First-principles data

HSE06 on r2SCAN+rVV10 geometries gives a free-standing (101) film of 8 cation layers cut from polar orthorhombic (Pca21) HfO2 (polar axis c, with 1 × (OH⁻ added on the positive face and H⁺ added on the negative face) per 36 Å² cell) (remark: not checked against measurements) an E_surf (mean of both faces, relative to the crystal and free H2O at 0 K) of 1.25 J/m², a ΔE vs. bulk m-phase (P21/c) and free H2O at 0 K of 426.7 meV per cation, a bulk energy of the parent phase with respect to monoclinic P21/c bulk of 72.4 meV per cation and a reaction energy ΔE per +/− charge pair deposited on the surfaces of the adsorbate-free slab, with H2O as reactant (negative if downhill) of -3.070 eV.